DFT results

According to HSE06, N in place of Sb at the interface of InAs on GaSb(001) (1.33×10¹⁴ per cm²) has an energy difference ΔE (Sb site in the bulk-like region of GaSb minus main interfacial site) of 0.27 eV and an E(Sb site, 1st atomic layer of GaSb) − E(main interface site) of 0.00 eV.

According to r2SCAN with HSE06 band edges, Pd$_{2}$Ge/ZnTe(001) (remark: this method failed a lab check: a barrier's change between two contacts on one III–V crystal; this method failed a lab check: a barrier's change between two nitrides or other such compounds on Si or Ge) has a φ$_{Bn}$ of 1.24 eV and a φ$_{Bp}$ of 0.72 eV.

At the r2SCAN level, a crystalline WZrN$_{2}$ gate electrode on Al$_{2}$O$_{3}$ (remark: a learned potential made the glass) shows a metal work function after separation from the dielectric of 4.014 eV and a work of adhesion W$_{ad}$ for rigid separation of 1.384 J/m2.

According to r2SCAN, the GaN/Si$_{0.8}$B$_{0.2}$O$_{0.76}$N$_{0.76}$ interface (remark: a learned potential made the glass) has an insulator mass density ρ of 2.356 g/cm^3 and an ε$_{∞}$ of the gate dielectric of 2.788.

According to r2SCAN, VPd2 on Ge(110) has an interface energy per unit area of -0.14 J/m2.

At the r2SCAN+rVV10 level, I$\bar{4}$2d AgGaSe$_{2}$(101) deposited on I$\bar{4}$2d CdSiAs$_{2}$(101), coincidence cell 2 (remark: this method missed its lab check) shows a VBO (AgGaSe$_{2}$ − CdSiAs$_{2}$) of -0.65 eV and a CBO (AgGaSe$_{2}$ − CdSiAs$_{2}$) of -0.95 eV.

At the HSE06 + spin-orbit coupling level, the junction between Hg$_{0.0625}$Zn$_{0.9375}$S$_{0.6875}$Te$_{0.3125}$ and MgS on a (001) GaAs substrate shows a CBO (MgS − Hg$_{0.0625}$Zn$_{0.9375}$S$_{0.6875}$Te$_{0.3125}$) of 0.582 eV, a VBO (Hg$_{0.0625}$Zn$_{0.9375}$S$_{0.6875}$Te$_{0.3125}$ − MgS) of 2.032 eV, a calculated band gap of Hg$_{0.0625}$Zn$_{0.9375}$S$_{0.6875}$Te$_{0.3125}$ of 1.919 eV and a calculated band gap of MgS of 4.534 eV.

According to r2SCAN, V$_{2}$C/diamond(110) has an interface energy per unit area of 3.81 J/m2.

According to r2SCAN, YPd$_{3}$/ZnS(110) has an interface energy per unit area of 0.07 J/m2.

At the dielectric-dependent PBE0 level, the 4H-SiC/Hf$_{0.6}$La$_{0.4}$O$_{1.8}$ interface (remark: a learned potential made the glass) shows a calculated band gap of the dielectric of 5.833 eV.

At the r2SCAN+rVV10 level, P3$_{1}$21 Te(10$\bar{1}$0)/R$\bar{3}$m RbDyS$_{2}$(10$\bar{1}$4) shows an ideal work of separation (W$_{sep}$) of 0.35 J/m2, a shortest distance across the interface of 2.83 Å and an interfacial dipole shift of 0.69 eV.

According to r2SCAN+rVV10 with HSE06 band edges, orthorhombic perovskite-type LaScO$_{3}$(001) with a Zn(0001) overlayer has a φ$_{Bn}$ of 2.21 eV.

According to HSE06 + spin-orbit coupling, the junction between AlAsSb (Sb fraction 0.9375) and InGaAs (In fraction 0.875) on a (110) GaSb substrate has a CBO (In$_{0.875}$Ga$_{0.125}$As − AlAs$_{0.0625}$Sb$_{0.9375}$) of -1.453 eV, a VBO (AlAs$_{0.0625}$Sb$_{0.9375}$ − In$_{0.875}$Ga$_{0.125}$As) of 0.149 eV, a calculated band gap of AlAs$_{0.0625}$Sb$_{0.9375}$ of 1.481 eV and a calculated band gap of In$_{0.875}$Ga$_{0.125}$As of 0.177 eV.

At the r2SCAN+rVV10 level, TiSi$_{2}$(001) (C54 type) with a Ni(111) overlayer (remark: this method failed its lab check) shows a separation work of 4.62 J/m2, a work of adhesion (lesser of the work of separation and twice the metal surface energy) of 4.62 J/m2 and an equilibrium contact angle of 30 °.

According to r2SCAN with HSE06 band edges, PdSn/Ge(001) (remark: this method failed its lab check) has a φ$_{Bn}$ of 0.60 eV and a φ$_{Bp}$ of 0.05 eV.

At the r2SCAN level, interstitial F at the NiSi$_{0.5}$Ge$_{0.5}$(10$\bar{1}$)/Si$_{0.5}$Ge$_{0.5}$(111) interface (impurity sheet density 1.88×10¹⁴ cm⁻²) (remark: another sort of site lies lower; the Fermi level reaches a band edge; a lone dopant may differ; an idealized interface; this method failed its lab check) shows an electron Schottky barrier height of 0.60 eV and a hole barrier height of 0.00 eV.

According to r2SCAN+rVV10, β-YF3-type YF$_{3}$(111) with a Bi(0001) overlayer has an equilibrium interfacial distance d$_{0}$ of 2.38 Å.

At the r2SCAN+rVV10 with HSE06 band edges level, P6$_{3}$/mmc WS$_{2}$(0001) deposited on R$\bar{3}$c Al$_{2}$O$_{3}$(0001) shows a VBO (WS$_{2}$ − Al$_{2}$O$_{3}$) of 1.65 eV and a CBO (WS$_{2}$ − Al$_{2}$O$_{3}$) of -5.05 eV.

According to r2SCAN+rVV10 with HSE06 band edges, I$\bar{4}$ Ti$_{3}$Ge(110) on P6$_{3}$mc AlN(10$\bar{1}$0) (remark: this method failed a lab check: a barrier's change between two metals on one substrate) has a φ$_{Bn}$ of 2.16 eV and a φ$_{Bp}$ of 3.48 eV.

According to r2SCAN+rVV10, X2 oxyorthosilicate-type Y$_{2}$SiO$_{5}$($\bar{1}$11) with a CuZn(110) overlayer (remark: this method failed a lab check: a work of adhesion's change between two substrates) has a separation work of 1.00 J/m2, a work of adhesion (lesser of the work of separation and twice the metal surface energy) of 1.00 J/m2 and an equilibrium contact angle of 112 °.

According to r2SCAN+rVV10, P4/nmm LiOH(001)/I4mm BaSrTi$_{2}$O$_{6}$(110) [perovskite (100)] has an ideal work of separation (W$_{sep}$) of 0.66 J/m2, a shortest distance across the interface of 1.55 Å and an interfacial dipole shift of -2.35 eV.

At the r2SCAN+rVV10 with HSE06 band edges level, I$\bar{4}$ Ni$_{3}$P(110) on Fm$\bar{3}$m KH(100) (remark: this method failed a lab check: a barrier's change between two metals on one substrate) shows a φ$_{Bn}$ of 0.95 eV and a φ$_{Bp}$ of 3.56 eV.

At the r2SCAN+rVV10 level, I4/mcm Cr$_{5}$B$_{3}$(001)/Pnma BaI$_{2}$(100) shows a shortest distance across the interface of 2.64 Å and an interfacial dipole shift of 0.74 eV.

According to r2SCAN+rVV10, P4$_{2}$/nmc ZrO$_{2}$(100)/F$\bar{4}$3m SiC(110) has an ideal work of separation (W$_{sep}$) of 2.33 J/m2, a shortest distance across the interface of 1.71 Å and an interfacial dipole shift of -3.17 eV.

According to r2SCAN, Hf2Ni on α-Ga2O3(0001) has an interface energy per unit area of -4.73 J/m2.

At the r2SCAN+rVV10 with HSE06 band edges level, P6$_{3}$mc ZnO(0001)A deposited on P6$_{3}$/mmc MoSe$_{2}$(0001) shows a VBO (ZnO − MoSe$_{2}$) of -0.37 eV and a CBO (ZnO − MoSe$_{2}$) of 0.75 eV.

At the r2SCAN+rVV10 level, Fm-3m Au(111) on P-3m1 Ni2In3(0001) shows an ideal work of separation (W$_{sep}$) of 2.11 J/m2, a shortest distance across the interface of 2.62 Å and a Φ(Au) − Φ(Ni$_{2}$In$_{3}$) of 0.80 eV.

According to r2SCAN+rVV10, P$\bar{3}$m1 Rb$_{2}$PtC$_{2}$(10$\bar{1}$0)/P6$_{3}$mc BeO(10$\bar{1}$0) has an ideal work of separation (W$_{sep}$) of 0.24 J/m2, a shortest distance across the interface of 2.87 Å and an interfacial dipole shift of -0.53 eV.

At the r2SCAN+rVV10 level, C2/m NbSb$_{2}$(20$\bar{1}$)/Pna2$_{1}$ BeSiN$_{2}$(100) (remark: this method failed a lab check: work of separation) shows an ideal work of separation (W$_{sep}$) of 1.52 J/m2.

At the r2SCAN level, substitutional In at the SiO$_{2}$/Si(001) interface, Si site, dimer model (impurity sheet density 1.69×10¹⁴ cm⁻²) (remark: a nearly equal site gives another shift; energies inside the insulator are largely the cost of charging the slab; an idealized interface; this method failed its lab check) shows an energy change on moving the impurity from the main interface site to a substitutional site in the silicon interior of 0.15 eV, a substitutional dopant energy in the sixth silicon atomic layer from the interface, referenced to the primary interface site of 0.11 eV, a substitutional impurity energy in the third atomic plane of silicon, referenced to the principal interface site of 0.00 eV, an energy at the substitutional site in the second Si atomic layer relative to the main interface site of 0.04 eV, a substitutional impurity energy in the first atomic plane of silicon, referenced to the principal interfacial site of 0.47 eV and an energy difference ΔE (Si site in the bulk-like region of SiO$_{2}$ minus main interfacial site) of 5.48 eV.

According to r2SCAN+rVV10, Fd-3m LaRh2(110) on F-43m NbRuSb(110) has a shortest distance across the interface of 2.48 Å and an interfacial dipole shift of -0.30 eV.

At the r2SCAN with HSE06 band edges level, Er/Ga$_{2}$AsP(110) (remark: this method failed a lab check: a barrier's change between two contacts on one III–V crystal; this method failed a lab check: a barrier's change between two nitrides or other such compounds on Si or Ge; 4f levels left out) shows a φ$_{Bn}$ of 0.77 eV and a φ$_{Bp}$ of 1.03 eV.